First-principles data

A Ta–Ba defect pair (Ta_Hf–Ba_Hf) in monoclinic HfO2 (net spin 0 μB at charge +1 and 1 μB at charge 0) was studied in r²SCAN (remark: one charge is never the lowest (negative U); such energies were too low in their lab check), where its vertical emission energy for radiative capture of an electron by the defect in charge state +1 equals 0.41 eV.

Pd replacing Ga (Pd_Ga) in monoclinic Ga2O3 (on the Ga site with 6 O neighbours at a mean 2.00 Å, net spin 0 μB at charge +1 and 1 μB at charge 0) was studied in r²SCAN (remark: such energies were too low in their lab check), where its vertical emission energy for radiative capture of an electron by the defect in charge state +1 equals 0.17 eV and its E_abs for electron photoemission to the conduction band from q = 0 (vertical) equals 2.32 eV.